Simulation summary

Mn6RuPt (space group P4/mmm) was studied in r2SCAN meta-GGA, where its ρλ along the worst axis equals 26.2 ×10⁻¹⁶ Ω m² and its spin polarisation of the current equals -26 %. Within r2SCAN meta-GGA, BaAu9Sb2 (space group R-3m) is found to have a ρλ along the worst axis of 32.4 ×10⁻¹⁶ Ω m².